Computed values

cubic SrTiO3 (Pm-3m), F substituting for O, 1 in 24 by PBEsol => lattice constant a 3.899 Å, average nearest-neighbor distance at the 2-coordinate dopant site 2.056 Å, relative change in mean atomic volume 0.524 %
ordered Sn0.25Si0.75C (P3m1), In-for-Si substitution (InSi) (site 1 of 3), -1.5% biaxial strain in the (0001) plane (indexed on the ordered cell), 8.33% In doping by PBEsol => lattice constant a 3.147 Å, length of lattice vector c 10.74 Å, average nearest-neighbor distance at the 4-coordinate dopant site 2.118 Å, relative change in mean atomic volume 1.425 %
ordered Ga0.4Al0.6Sb (Imm2) by r²SCAN => lattice constant a 4.363 Å, length of lattice vector b 21.80 Å, length of lattice vector c 6.158 Å, D_calc 4.702 g cm⁻³, avg. NN distance rNN 2.664 Å, average bond length from Ga to its 4 closest atoms 2.662 Å
zirconium silicon telluride (ZrSiTe) (P4/nmm) by PBEsol => lattice constant a 3.717 Å, length of lattice vector c 8.893 Å; vs lab value: a = 3.697 Å (tetragonal)